With r2SCAN, we obtain for Ca2PdPt2 [#15] a nearest neighbours (Pt–Pt) of 2.63 Å, a nearest neighbours (Pd–Pt) of 2.65 Å and a nearest neighbours (Ca–Pt) of 2.93 Å. With r2SCAN, we obtain for Mg3Ga2 [#71] a nearest neighbours (Ga–Ga) of 2.54 Å and a nearest neighbours (Mg–Ga) of 2.72 Å. Calculations on scandium phosphate (ScPO4) [#63] with r2SCAN yield a nearest neighbours (P–O) of 1.51 Å and a nearest neighbours (Sc–O) of 2.03 Å. With r2SCAN, we obtain for La3Pd4Ga4 [#71] a nearest neighbours (Pd–Ga) of 2.50 Å, a nearest neighbours (Ga–Ga) of 2.56 Å and a nearest neighbours (La–Ga) of 3.26 Å. With r2SCAN, we obtain for TiRhPdGa [#119] a nearest neighbours (Rh–Ga) of 2.69 Å, a nearest neighbours (Ti–Pd) of 2.69 Å and a nearest neighbours (Ti–Rh) of 2.69 Å. With r2SCAN, we obtain for Ni4CuIn [#216] a nearest neighbours (Ni–Ni) of 2.35 Å, a nearest neighbours (Ni–Cu) of 2.77 Å and a nearest neighbours (Ni–In) of 2.77 Å. With r2SCAN+U, we obtain for K3Ca2PuO6 [#12] a nearest neighbours (Pu–O) of 2.17 Å, a nearest neighbours (Ca–O) of 2.39 Å and a nearest neighbours (K–O) of 2.71 Å. With r2SCAN+rVV10, we obtain for KLiTeCl6 [#149] a nearest neighbours (Li–Cl) of 2.55 Å, a nearest neighbours (Te–Cl) of 2.56 Å and a nearest neighbours (K–Cl) of 3.08 Å. Calculations on C11H11IN2O2 [P-1] with r2SCAN+rVV10 yield a nearest neighbours (H–N) of 1.03 Å, a nearest neighbours (C–H) of 1.08 Å, a nearest neighbours (C–O) of 1.23 Å, a nearest neighbours (N–N) of 1.29 Å, a nearest neighbours (C–N) of 1.33 Å and a nearest neighbours (C–C) of 1.38 Å. Calculations on La3Rh4Ga4 [#12] with r2SCAN yield a nearest neighbours (Rh–Ga) of 2.49 Å and a nearest neighbours (La–Rh) of 3.00 Å. Calculations on Sr2Cu3Au [#69] with r2SCAN yield a nearest neighbours (Cu–Cu) of 2.42 Å, a nearest neighbours (Cu–Au) of 2.59 Å, a nearest neighbours (Sr–Cu) of 3.21 Å and a nearest neighbours (Sr–Au) of 3.26 Å. With r2SCAN, we obtain for Y3Mg2Pt3 [#193] a nearest neighbours (Y–Pt) of 2.83 Å and a nearest neighbours (Mg–Mg) of 2.88 Å.